The V_N–I complex in hexagonal TaN in P-62m (I next to 5 Ta and 6 N) was studied in r2SCAN (remark: rough, from a coarse k-mesh), where its Ω_rel equals 22.9 Å^3.
Within HSE06 band edges on the r2SCAN+rVV10 line-up, the TiN/o-ZrO2/TiN stack in short circuit ((001)-oriented Pca2_1 film, Ti-terminated (111) electrodes) (8 cation planes thick, rock-salt TiN strained to fit the film, abrupt single-domain model, polarization counted from cubic fluorite, with 1/2 F added for each outermost cation at its top interface, polarized away from the top interface) (remark: this method missed its lab check; a band edge is near the Fermi level in r2SCAN+rVV10, so carriers may spill into the film; electrons in the film probably pin an interface's barrier) is found to have an electron Schottky barrier height with polarization pointing away from the interface of 1.16 eV, an electron SBH at the interface on the head side of the polarization vector of 0.66 eV, a depth of the valence-band maximum below the electrode Fermi level (P away from the interface) of 4.41 eV and a p-type Schottky barrier with polarisation pointing towards the interface of 4.91 eV.
Within HISS, titanium-site iridium in tetragonal SrTiO3 (net spin 2 μB at charge +1 and 1 μB at charge 0) (remark: depends on the cell's size; may include a distortion of the host itself; from an extrapolated curve; such barriers missed their lab check, and real ones can be far lower) is found to have a height of the crossing point above the initial-state minimum in the configuration coordinate diagram, electron capture at q = +1 of 0.31 eV and a hole capture barrier E_b (classical, CCD, initial charge state q = 0) of 0.27 eV.
Zirconium on a hafnium site at a coherent twin boundary on (111) passing through the cation plane in cubic HfN in Fm-3m was studied in r2SCAN (remark: not checked against measurements; the reference site may not be converged), where its segregation energy at the site closest to the fault plane (negative = bound) equals -0.032 eV and its change in fault energy per 1% of sites, estimated for a dilute random solid solution equals 3.3 mJ/m².
an additional tungsten atom in the amorphous Al3O3N matrix (charge 0, mean over cells' lowest sites) was studied in DD-PBE0 on r2SCAN geometries (remark: not checked against measurements; a learned potential made the glass), where its incorporation energy relative to an isolated W atom equals -1.84 eV.
Within PBEsol at r2SCAN's lattice, C on As's site next to a vacancy of As in zinc-blende GaAs in F-43m (charge +2, Cs symmetry, local vibrational mode: the highest of 3, mainly a stretch of Ga-C) is found to have an ω_harm (64-site cell, 1 k-point) of 629 1/cm.
Within r2SCAN+rVV10, a surface Al atom (bonded to 9 Al, and to N of the adsorbate; 0.1 Å above the adsorbate-free surface's top heavy atom; one of 2 alike) beside reacted NO (split into N (on Al) and O (on Al)) on bare Al(111) (coverage 0.91 per nm²) (remark: other products may be lower) is found to have a shortest Al–Al bond of 2.76 angstrom, a max. Al-Al bond distance of 2.99 angstrom and an interatomic distance of the Al-N bond (substrate to adsorbate) of 1.83 angstrom.
Within r2SCAN+rVV10, polar orthorhombic (Pca21) Hf0.5Zr0.5O2 with Zn on 3.12% of the cation sites and compensating vacancies on 1.56% of the O sites (clamped to the polar phase's (001) plane at 0% biaxial strain, in its own lowest orientation, one quasi-random Zr16Hf15ZnO63 cell) is found to have a cell volume per cation of 33.52 Å^3 and a σ_in-plane, mean (+ tensile, − compressive) of 0.0 GPa.